DFT results

[RPBE] TiN(100)-supported Pt_6 cluster (bare support), unreacted with the surface (remark: the same calculation in r2SCAN+rVV10 missed its lab check; a larger cell may hold a lower, longer shape): energy of the heaped or upright form less the flat-lying form = 0.39 eV
[DFT-PBEsol] supported Mo_3 cluster on bare α-Al₂O₃(0001), unreacted with the surface (remark: the same calculation in r2SCAN+rVV10 missed its lab check; the flat form isn't level): energy of the heaped or upright form less the flat-lying form = 0.26 eV
[r²SCAN+rVV10] supported Rh_6 cluster on bare α-MoO₃(010), unreacted with the surface (remark: this method missed its lab check; an atom lies within the surface): energy of the heaped or upright form less the flat-lying form = 0.13 eV
[RPBE] Pd_6 cluster on the bare (0001) surface of θ-TaN with Ta as the outermost layer, unreacted with the surface (remark: the same calculation in r2SCAN+rVV10 missed its lab check; a larger cell may hold a lower, longer shape): energy of the heaped or upright form less the flat-lying form = 2.14 eV